Simulation summary

Q: What does DFT-PBEsol give for Co diffusion along the coincidence interface of Cu(111) with N-terminated wurtzite AlN(000-1) (matched at 13:9 surface cells, rotated by 13.9°, AlN strained by -2.2% and -2.2%) (remark: the same calculation in r2SCAN missed its lab check; an idealized interface; the cell's two interfaces act on each other across the thin layer)?
A: The Em of the substitutional Co–Cu vacancy pair along [1̄01] is 1.32 eV and the Em of the substitutional Co–Cu vacancy pair along [12̄1] is 1.32 eV.